## La3CuAg2In3 in No. 189
DFT-r2SCAN results
DOS at EF: 0.62 per eV per atom

## MgZr2Al3 in No. 166
DFT-r2SCAN results
DOS at EF: 0.46 per eV per atom

## La3Ag4Ga4 in No. 71
DFT-r2SCAN results
DOS at EF: 0.69 per eV per atom

## Ca12Zn6Al in No. 204
DFT-r2SCAN results
DOS at EF: 0.47 per eV per atom

## Sn8Bi in No. 139
DFT-r2SCAN results
DOS at EF: 0.50 per eV per atom

## Sc2CO in No. 166
DFT-r2SCAN results
DOS at EF: 0.022 per eV per atom

## Zr3Rh4In in Pmma
DFT-r2SCAN results
DOS at EF: 0.67 per eV per atom

## VRhGa2 in No. 225
DFT-r2SCAN results
DOS at EF: 0.36 per eV per atom

## D03-ordered Fe3Co
DFT-r2SCAN results
DOS at EF: 0.32 per eV per atom

## Mg5NbRh6 in No. 65
DFT-r2SCAN results
DOS at EF: 0.39 per eV per atom

## Ba4EuPd3O12 in C2/m
DFT-r2SCAN results
DOS at EF: 0.15 per eV per atom

## Sc3S in Cmcm
DFT-r2SCAN results
DOS at EF: 0.69 per eV per atom